DFT results

Task: estimate the r2SCAN on HSE06 geometries result for O-site F neighboring an Al vacancy (F_O–V_Al) in corundum (Al2O3) (q = -1, S = 1/2, approximately C1 symmetry).
Answer: net spin on all the Al atoms -0.01 electrons, net spin on all the F atoms 0.00 electrons and net spin on all the O atoms 1.01 electrons